Simulation summary

formula  space group  theory  result
VWNi6  Pmm2  r2SCAN  plasma energy 2.99 eV; RMS Fermi velocity 2.41 ×10⁵ m/s; product of resistivity and mean free path 14.7 ×10⁻¹⁶ Ω m²; minimum unscreened plasma frequency 2.08 eV; largest principal value of ω_p 3.91 eV; electrical resistivity times electron mean free path (ρ·λ) for transport along the best axis 9.03 ×10⁻¹⁶ Ω m²
Ti2V4Al3C3  C2/c  r2SCAN  plasma energy 2.74 eV; RMS Fermi velocity 2.88 ×10⁵ m/s; product of resistivity and mean free path 20.5 ×10⁻¹⁶ Ω m²; minimum unscreened plasma frequency 1.73 eV; largest principal value of ω_p 3.17 eV; electrical resistivity times electron mean free path (ρ·λ) for transport along the best axis 16.2 ×10⁻¹⁶ Ω m²
Ca2Ir3Ga5  Ibam  r2SCAN  plasma energy 2.50 eV; RMS Fermi velocity 2.96 ×10⁵ m/s; product of resistivity and mean free path 25.8 ×10⁻¹⁶ Ω m²; minimum unscreened plasma frequency 2.32 eV; largest principal value of ω_p 2.75 eV; electrical resistivity times electron mean free path (ρ·λ) for transport along the best axis 21.1 ×10⁻¹⁶ Ω m²
Zr6NiZn5  Immm  r2SCAN  plasma energy 1.85 eV; RMS Fermi velocity 2.79 ×10⁵ m/s; product of resistivity and mean free path 43.0 ×10⁻¹⁶ Ω m²; minimum unscreened plasma frequency 1.73 eV; largest principal value of ω_p 1.92 eV; electrical resistivity times electron mean free path (ρ·λ) for transport along the best axis 39.2 ×10⁻¹⁶ Ω m²
Cs2AgPbF6  Fm-3m  r2SCAN  plasma energy 2.27 eV; RMS Fermi velocity 4.95 ×10⁵ m/s; product of resistivity and mean free path 47.4 ×10⁻¹⁶ Ω m²
Ac4Rh3  C2/m  r2SCAN  plasma energy 3.23 eV; RMS Fermi velocity 4.66 ×10⁵ m/s; product of resistivity and mean free path 23.3 ×10⁻¹⁶ Ω m²; minimum unscreened plasma frequency 2.92 eV; largest principal value of ω_p 3.50 eV; electrical resistivity times electron mean free path (ρ·λ) for transport along the best axis 20.7 ×10⁻¹⁶ Ω m²
SrCrIrP2  I-4m2  r2SCAN  plasma energy 3.24 eV; RMS Fermi velocity 4.67 ×10⁵ m/s; product of resistivity and mean free path 22.5 ×10⁻¹⁶ Ω m²; minimum unscreened plasma frequency 2.03 eV; largest principal value of ω_p 3.70 eV; electrical resistivity times electron mean free path (ρ·λ) for transport along the best axis 17.5 ×10⁻¹⁶ Ω m²
MgTi4S8  R-3m  r2SCAN  plasma energy 2.15 eV; RMS Fermi velocity 2.89 ×10⁵ m/s; product of resistivity and mean free path 32.3 ×10⁻¹⁶ Ω m²; minimum unscreened plasma frequency 1.95 eV; largest principal value of ω_p 2.51 eV; electrical resistivity times electron mean free path (ρ·λ) for transport along the best axis 24.1 ×10⁻¹⁶ Ω m²
Rb3Co2Br8  R-3m  r2SCAN+U+rVV10  plasma energy 1.10 eV; RMS Fermi velocity 1.53 ×10⁵ m/s; product of resistivity and mean free path 71.4 ×10⁻¹⁶ Ω m²; minimum unscreened plasma frequency 0.17 eV; largest principal value of ω_p 1.34 eV; electrical resistivity times electron mean free path (ρ·λ) for transport along the best axis 48.3 ×10⁻¹⁶ Ω m²
Ti2Rh9Cu  P4/mmm  r2SCAN  plasma energy 4.91 eV; RMS Fermi velocity 4.05 ×10⁵ m/s; product of resistivity and mean free path 9.38 ×10⁻¹⁶ Ω m²; minimum unscreened plasma frequency 4.17 eV; largest principal value of ω_p 5.24 eV; electrical resistivity times electron mean free path (ρ·λ) for transport along the best axis 8.42 ×10⁻¹⁶ Ω m²
Mg5ZrRh6  Cmmm  r2SCAN  plasma energy 5.16 eV; RMS Fermi velocity 6.31 ×10⁵ m/s; product of resistivity and mean free path 12.1 ×10⁻¹⁶ Ω m²; minimum unscreened plasma frequency 4.97 eV; largest principal value of ω_p 5.40 eV; electrical resistivity times electron mean free path (ρ·λ) for transport along the best axis 11.4 ×10⁻¹⁶ Ω m²
CrGeON  P4/mmm  r2SCAN  plasma energy 5.87 eV; RMS Fermi velocity 6.72 ×10⁵ m/s; product of resistivity and mean free path 10.1 ×10⁻¹⁶ Ω m²; minimum unscreened plasma frequency 2.50 eV; largest principal value of ω_p 6.97 eV; electrical resistivity times electron mean free path (ρ·λ) for transport along the best axis 7.33 ×10⁻¹⁶ Ω m²